Calculated properties

With rSCAN, we obtain for a freestanding sheet of MoSeTe (uniaxially strained in-plane by +1.5%, normal to a shortest lattice vector) (remark: doubtful) a valence band maximum below the vacuum level of 5.81 eV. With WC, we obtain for a freestanding sheet of PbSeO3 a valence band maximum below the vacuum level of 5.98 eV. Calculations on a freestanding sheet of InGa5Te5Se (+0.75% equibiaxial in-plane strain) with PBE (remark: doubtful) yield a valence band maximum below the vacuum level of 5.31 eV. With PBE, we obtain for a freestanding sheet of GeBiSbTe4 a valence band maximum below the vacuum level of 5.06 eV. With PBE, we obtain for a sheet of Sb2S3 a valence band maximum below the vacuum level of 5.48 eV. Calculations on a sheet of AuCl (+1% biaxial strain in its plane) with PBE yield a valence band maximum below the vacuum level of 5.82 eV. Calculations on a freestanding sheet of tin oxide (SnO) (-0.5% equibiaxial in-plane strain) with PBE yield a valence band maximum below the vacuum level of 5.22 eV. Calculations on a freestanding sheet of ordered MoS0.5Se1.5 with r2SCAN (remark: doubtful) yield a valence band maximum below the vacuum level of 5.48 eV. With HSE06@PBE, we obtain for a freestanding sheet of GeSb2Se2Te2 (uniaxially strained by +1.5% along a shortest lattice vector) (remark: doubtful) a valence band maximum below the vacuum level of 6.19 eV. Calculations on a freestanding sheet of hafnium sulfide (HfS2) with PBE yield a valence band maximum below the vacuum level of 6.42 eV. Calculations on a freestanding sheet of Mo3S4Se2 with PBE (remark: doubtful) yield a valence band maximum below the vacuum level of 5.43 eV. Calculations on a freestanding sheet of Sn2PtS4Se2 (+1.6% equibiaxial in-plane strain) with PBEsol yield a valence band maximum below the vacuum level of 6.31 eV. With PBEsol, we obtain for a freestanding sheet of indium selenide (InSe) (uniaxially strained in-plane by -1.6%, normal to a shortest lattice vector) a valence band maximum below the vacuum level of 6.04 eV. Calculations on a sheet of AsSbSeTe2 with LDA yield a valence band maximum below the vacuum level of 4.70 eV. With PBEsol, we obtain for a freestanding sheet of GeSSe (remark: doubtful) a valence band maximum below the vacuum level of 5.58 eV. Calculations on a freestanding sheet of AlBCO with PBEsol (remark: doubtful) yield a valence band maximum below the vacuum level of 4.47 eV. Calculations on a sheet of InScS3 with LDA (remark: doubtful) yield a valence band maximum below the vacuum level of 6.82 eV. Calculations on a freestanding sheet of Ga4TeSeS2 with HSE06@PBE (remark: doubtful) yield a valence band maximum below the vacuum level of 5.74 eV. With PBE+SOC, we obtain for a freestanding sheet of ordered GaSe0.5S0.5 (+1% equibiaxial in-plane strain) a valence band maximum below the vacuum level of 5.94 eV. Calculations on a freestanding sheet of magnesium tin bromide (MgSnBr6) with HSE06 yield a valence band maximum below the vacuum level of 8.21 eV. Calculations on a sheet of GeBrI (+1.5% biaxial strain in its plane) with PBEsol (remark: doubtful) yield a valence band maximum below the vacuum level of 6.40 eV. Calculations on a freestanding sheet of indium sulfide (InS) (uniaxially strained in-plane by +0.8%, normal to a shortest lattice vector) with r2SCAN+D4 yield a valence band maximum below the vacuum level of 6.61 eV. With r2SCAN, we obtain for a sheet of SnSiSSe3 (on the lattice of SnGeSSe3) (remark: doubtful) a valence band maximum below the vacuum level of 6.35 eV. With r2SCAN, we obtain for a freestanding sheet of In4TeSeS2 (uniaxially strained in-plane by -1%, normal to a shortest lattice vector) (remark: doubtful) a valence band maximum below the vacuum level of 6.17 eV. With PBEsol, we obtain for a freestanding sheet of NbSeSCl2 a valence band maximum below the vacuum level of 5.22 eV. Calculations on a freestanding sheet of Hf2ZrS3Se3 (uniaxially strained by +2% along a shortest lattice vector) with PBE yield a valence band maximum below the vacuum level of 5.86 eV. Calculations on a sheet of In2SeS with PW91 (remark: doubtful) yield a valence band maximum below the vacuum level of 6.29 eV. With HSEsol, we obtain for a freestanding sheet of GeSc2SeTe3 (-0.5% equibiaxial in-plane strain) (remark: doubtful) a valence band maximum below the vacuum level of 4.89 eV. With PBE, we obtain for a freestanding sheet of molybdenum selenide (MoSe2) a valence band maximum below the vacuum level of 5.32 eV. Calculations on a freestanding sheet of ZrSSe with LDA yield a valence band maximum below the vacuum level of 5.94 eV. With r2SCAN, we obtain for a freestanding sheet of hafnium selenide (HfSe2) a valence band maximum below the vacuum level of 5.94 eV. With PBE, we obtain for a freestanding sheet of ordered Cd0.5Zn0.5Cl2 (+0.5% equibiaxial in-plane strain) a valence band maximum below the vacuum level of 7.90 eV.